{"formula": "(0001) face of beta-Si3N4 carrying 6.0 NH2 sites and 6.0 NH sites per nm²", "case": "band of the O-C stretch of CH3 bonded to O (one mode per cell) at the reacting site after the step N-H* + Hf(MeCp)2Me(OMe) → N-Hf(MeCp)2(OMe)* + CH4, supercell cross-section 1.5 nm²", "xc": "r²SCAN+rVV10", "remark": "not checked against measurements; the product may have lower forms", "infrared intensity (per cell, field normal to the surface) [km/mol]": 1.4}
{"formula": "amorphous InGaZnO4 of low density (5.24 g/cm³)", "case": "O atom (bonded to 4 In; 3.40 Å from the defect) at an O vacancy (charge +2; the missing O was bonded to 1 In, 1 Ga and 1 Zn; nearest metals In at 2.6 Å, Zn at 2.9 Å and Zn at 3.4 Å)", "xc": "HSE06 on r²SCAN geometries", "remark": "such values missed their lab check; a learned potential made the glass; includes a lasting rearrangement of the glass", "quadrupole coupling C_Q of ¹⁷O [MHz]": -3.91}